Simulation summary

Task: estimate the r2SCAN+rVV10 result for a substitutional Mn impurity at the Cu site (Mn_Cu) (site 1 of 3) in CoCu₅Sn₆ [R3̄] (1/20 substitution) (remark: doubtful).
Answer: spin polarization near EF -3.16 % and net spin magnetization integrated over the cell 4.13 μ_B

Task: estimate the HSEsol result for the (001) surface of K2MgH4 [I4/mmm] (20.1 Å film).
Answer: valence band maximum below the vacuum level 4.2 eV

Task: estimate the HSE06 result for V₆Nb [R3̄].
Answer: calculated band gap 0.0 eV

Q: What does HSE06 give for the (112̄0) ordered CdS₀.₇₅Te₀.₂₅ surface [R3m] (4.2 Å thin film)?
A: The valence band maximum below the vacuum level is 6.4 eV.